Calculated properties

gaseous RhO3, name: rhodium trioxide by B2GP-PLYP-D3(BJ)//ωB97X-D3(BJ) (remark: not checked against measurements) → vertical ionization energy 11.47 eV